niobium cobalt arsenide Nb4CoAs in P4/mcc, #124
functional: SevenNet-l3i5 (machine-learned potential)
elastic constant C44: 35.09 GPa
Poisson's ratio (Hill average): 0.437
longitudinal speed of sound in a polycrystal: 5.428 km/s
transverse speed of sound in a polycrystal: 1.821 km/s
elastic Debye temperature: 241.4 K

tungsten rhodium boride W3RhB3 in Cmcm, #63
functional: HSE06
density of states within about 0.4 eV of the Fermi level: 0.314 states/eV per atom

hafnium titanium silicide HfTiSi in Pnma, #62, (0 1 0) facet, 7.3 Å slab
functional: optB88-vdW
density of states within about 0.2 eV of the Fermi level: 1.085 states/eV per atom

rubidium chloride RbCl3 in P-1, #2
functional: r2SCAN
remark: doubtful
hole mass (harmonic mean over directions): 2.889 m_e

(1 1 0) BaAgAsTe3 surface in P2_1/m, #11, 7.8 Å slab
functional: TM
remark: doubtful: it includes the strain energy of another functional's geometry
surface energy: 0.4 J/m2

Ag2HgSnSSe3 in Cm, #8, In dopant on a Hg site, substitution level 1/4
functional: HSE06
remark: doubtful: it includes the strain energy of another functional's geometry
substitution energy: -0.2 eV

SrCu7O12 in Im-3, F substituting for O, 1 in 24
functional: SevenNet-0 (machine-learned potential)
substitution energy: -1.9 eV

IrCo2Ni2Al5 intermetallic in P4mm, #99
functional: r2SCAN
lattice constant a: 2.901 Å
lattice constant c: 14.26 Å

Ge9C in R3m, #160
functional: r2SCAN
volume: 21 Å³/atom

ordered Cs0.5K0.5CaSb in P4mm, #99
functional: r2SCAN
remark: doubtful
hole mass (harmonic mean over directions): 1.115 m_e

cobalt indium oxide Co4InO8 in F-43m, #216, (0 0 1) facet, 8.1 Å slab
functional: r2SCAN
surface energy: 0.9 J/m2

(1 0 0) ScSeS surface in P-1, #2, 3.7 Å slab
functional: r2SCAN
ionization potential: 5.4 eV